According to hybrid DFT (HSE06), Tc on Al's site in wurtzite AlN (P63mc) (charge -1, spin 5/2, about C3v symmetry, nucleus: N with 3 Al at 1.83 to 1.84 Å and 1 Tc at 2.15 Å, 2.15 Å from the atom with the most spin, mean of 3 alike) has an isotropic ¹⁴N hyperfine coupling a of 2.03 MHz, an axial ¹⁴N hyperfine coupling b (A∥ = a + 2b) of -0.11 MHz, a quadrupole coupling eQVzz/h of ¹⁴N of 0.30 MHz, a field-gradient asymmetry η of 0.59, a net spin on the atom (in its Voronoi cell) of 0.177 electrons and a net s spin on the atom (in its PAW sphere) of 0.004 electrons.